DFT results

Within HSE, a Zr atom (bonded to 5 O at 2.05 to 2.15 Å; 2.4 Å from the defect's centre; 1.0 Å into the amorphous ZrO2 from the interface) at an O vacancy (charge -2; 1.9 Å into the amorphous ZrO2 from the interface) in a stack of amorphous ZrO2 on an amorphous Al2O3 substrate (remark: one small model of the interface; the atoms were relaxed in a higher electronic state) is found to have an IAO atomic charge of zirconium in the electronic ground state of 1.20 e.